crystal	theory	remark	adsorption energy (negative if bound) [eV]	formation energy (against HF(g), SiH4(g) and H2(g)) [eV]
SiF2 on Ni/Si-terminated NiSi(111)	optB88-vdW//rev-vdW-DF2	the same calculation in rev-vdW-DF2 missed its lab check; some starts fell apart, so it may be short-lived	-2.08	-3.27